Task: estimate the DFT (r2SCAN) result for Ag2VO4 (space group Cmcm, #63).
Answer: ρ 5.76 g/cm³, cohesive energy (E_coh) 4.45 eV/atom and electronic density of states at the Fermi level N(EF) 0.259 per eV per atom

Q: What does r2SCAN+U+rVV10 give for AgFeOBr2 (space group P21/c, #14)?
A: The ρ is 5.09 g/cm³ and the energy relative to competing phases is 87 meV/atom.

Q: What does r2SCAN+D4 give for Si2I5 (space group P-1)?
A: The ρ is 3.99 g/cm³ and the energy relative to competing phases is 152 meV/atom.

Task: estimate the DFT (r2SCAN) result for Ni4GaSi (space group P21/m, #11).
Answer: ρ 8.36 g/cm³, energy relative to competing phases -9 meV/atom, cohesive energy (E_coh) 4.79 eV/atom and electronic density of states at the Fermi level N(EF) 0.33 per eV per atom

Task: estimate the r2SCAN+rVV10 result for cesium perchlorate (CsClO4) (space group P21/m, #11).
Answer: ρ 3.49 g/cm³ and cohesive energy (E_coh) 3.06 eV/atom
In the lab, CsClO4 (phase not stated) shows a density of 3.327 g/cm³ (277 K, orthorhombic).

Q: What does r2SCAN+rVV10 give for NaZn4Sb3 (space group R-3m, #166)?
A: The ρ is 5.60 g/cm³, the energy relative to competing phases is 33 meV/atom, the cohesive energy (E_coh) is 2.18 eV/atom and the electronic density of states at the Fermi level N(EF) is 0.12 per eV per atom.

Q: What does r2SCAN+U give for LuCoF6 (space group P-1)?
A: The ρ is 5.02 g/cm³ and the energy relative to competing phases is 46 meV/atom.

Task: estimate the r2SCAN+rVV10 result for boron oxide-I.
Answer: ρ 2.61 g/cm³, energy relative to competing phases -1860 meV/atom and cohesive energy (E_coh) 6.81 eV/atom
Experimentally, B2O3 (P3121) has a density of 2.56 g/cm³ (B2O3-I (hexagonal)) and a cohesive energy of 6.4718 eV per atom (hexagonal, 0 K).